With r2SCAN+rVV10, we obtain for triclinic NdC4SeF (P1) a density of 4.74 g/cc.

With DFT (r2SCAN), we obtain for Hf2OsSi (Fm-3m) a density of 13.76 g/cc, an energy above the convex hull of competing phases of 554 meV/atom, a cohesive energy per atom of 6.66 eV/atom and a total density of states (TDOS) at E_F of 1.02 per eV per atom.

Calculations on LiSmSe2 (R-3m) with DFT-PBEsol yield a density of 5.64 g/cc.

With DFT-PBE, we obtain for zircon-type titanium orthosilicate (non-spin-polarized) a density of 3.90 g/cc and a cohesive energy per atom of 6.49 eV/atom.

Calculations on orthorhombic U5O13 (Pbcm) with r2SCAN+U yield a density of 8.29 g/cc and an energy above the convex hull of competing phases of -6 meV/atom. Experiment gives U5O13 (orthorhombic) a density of 8.38 g/cm³.

With DFT-PBE, we obtain for hexagonal LuBeSi (P63/mmc) a density of 7.19 g/cc, an energy above the convex hull of competing phases of -66 meV/atom, a cohesive energy per atom of 4.77 eV/atom and a total density of states (TDOS) at E_F of 0.39 per eV per atom.

Calculations on orthorhombic CaCoO3 (Pnma) with DFT (r2SCAN) yield a density of 4.88 g/cc and a cohesive energy per atom of 5.02 eV/atom.

With r2SCAN+U, we obtain for NiSO4 (Cmcm) a density of 4.00 g/cc and an energy above the convex hull of competing phases of -102 meV/atom. As measured, it has a density of 4.01 g/cm³ (orthorhombic, 298 K).

With DFT (r2SCAN), we obtain for orthorhombic zinc monoarsenide a density of 6.00 g/cc, an energy above the convex hull of competing phases of 23 meV/atom and a cohesive energy per atom of 2.37 eV/atom.

Calculations on tetragonal RaZn2Si2 (I4/mmm) with DFT (r2SCAN) yield a density of 6.40 g/cc, an energy above the convex hull of competing phases of 23 meV/atom, a cohesive energy per atom of 2.99 eV/atom and a total density of states (TDOS) at E_F of 0.18 per eV per atom.

Calculations on Sn2(BO3)Br (P321) with DFT-PBE yield a density of 4.40 g/cc, an energy above the convex hull of competing phases of -26 meV/atom and a cohesive energy per atom of 4.93 eV/atom.

With DFT (r2SCAN), we obtain for hexagonal NaPdPtZn3 (P6/mmm) a density of 8.42 g/cc, an energy above the convex hull of competing phases of 27 meV/atom, a cohesive energy per atom of 2.99 eV/atom and a total density of states (TDOS) at E_F of 0.22 per eV per atom.

With DFT-PBE, we obtain for NiAs-type titanium monotelluride a density of 6.82 g/cc, an energy above the convex hull of competing phases of 110 meV/atom, a cohesive energy per atom of 4.46 eV/atom and a total density of states (TDOS) at E_F of 0.78 per eV per atom.

Calculations on Hf2InC MAX phase (P63/mmc) with DFT (r2SCAN) yield a density of 11.42 g/cc, an energy above the convex hull of competing phases of -54 meV/atom, a cohesive energy per atom of 6.50 eV/atom and a total density of states (TDOS) at E_F of 0.23 per eV per atom. As measured, it has a density of 11.57 g/cm³ (theoretical density from lattice parameters).

With DFT (r2SCAN), we obtain for Sr3Fe2O7 (I4/mmm) a density of 5.48 g/cc, an energy above the convex hull of competing phases of -3 meV/atom, a cohesive energy per atom of 5.31 eV/atom and a total density of states (TDOS) at E_F of 0.12 per eV per atom.

Calculations on monoclinic Cu2UO2(PO4)2 (C2/m) with DFT (r2SCAN) yield a density of 4.97 g/cc, an energy above the convex hull of competing phases of -41 meV/atom and a cohesive energy per atom of 5.46 eV/atom.